Ir(111), with a quarter layer of O in fcc hollows (2×2), Br atom (bonded to Ti, and to Ir of the surface; one of 3 alike) of intact adsorbed TiBr4, coverage 0.98 per nm² by RPBE ΔSCF on r2SCAN+rVV10 geometries (remark: not checked against measurements; at best metastable, as a reacted form is lower; a bond of the surface opens) → Br 3d5/2 BE shift (after adding the work function of the surface without adsorbates, reference: Br attached to Ti in TiBr₄ vapor) -1.87 eV
chlorinated rutile TiO2(110), with 2.6 terminal Cl and 2.6 bridging Cl per nm², Br atom (bonded to Ti of the surface; accepting an H bond from O) of reacted HBr (split into Br (on Ti) and H (on O)), surface coverage 0.87 nm⁻² by HSE06 ΔSCF on r2SCAN+rVV10 geometries (remark: not checked against measurements; other products may be lower) → Br 3d5/2 core-level shift (CLS) from the line of Br bound to H in gas-phase HBr -2.90 eV
bare CoSi₂(111) slab whose topmost trilayer is Si–Co–Si, Br atom (bonded to Ti, and to Si and Co of the surface; one of 2 alike) of intact adsorbed TiBr4, surface coverage 0.91 nm⁻² by PBEsol ΔSCF on r2SCAN+rVV10 geometries (remark: not checked against measurements; partly dissociated, with a bond stretched by over 18%; at best metastable, as a reacted form is lower) → Br 3d5/2 BE shift (after adding the work function of the surface without adsorbates, reference: Br attached to Ti in TiBr₄ vapor) -1.60 eV
amorphous Ta₂O₅ surface with OH at an areal density of 4.7 nm⁻², Br atom (bonded to Ta of the surface; accepting an H bond from O) of reacted HBr (split into Br (on Ta) and H (on O)), surface coverage 0.79 nm⁻² by r2SCAN ΔSCF on r2SCAN+rVV10 geometries (remark: not checked against measurements; one small patch, and a learned potential made the glass; the surface is metastable, as it has a lower form; other products may be lower) → Br 3d5/2 core-level shift (CLS) from the line of Br bound to H in gas-phase HBr -4.22 eV, initial-state contribution to the bromine 3d5/2 chemical shift from bromine bonded to hydrogen in HBr vapour -1.87 eV, screening contribution to the Br 3d5/2 binding energy shift with respect to Br bound to H in gaseous HBr -2.35 eV
bare (1̄11) surface of monoclinic ZrO₂, Br atom (bonded to 2 Zr of the surface) of reacted Br2 (split into Br (on Zr) and Br (on O and Zr)), surface coverage 0.75 nm⁻² by r2SCAN ΔSCF on r2SCAN+rVV10 geometries (remark: not checked against measurements; other products may be lower) → Br 3d5/2 core-level shift (CLS) from Br bonded to Br in the free Br₂ molecule -4.02 eV, bromine 3d5/2 binding energy shift excluding final-state relaxation (measured from Br bonded to one neighbouring Br in Br₂ vapour) -2.04 eV, final-state contribution to the Br 3d5/2 core-level shift relative to Br bonded to Br in gas-phase Br₂ -1.98 eV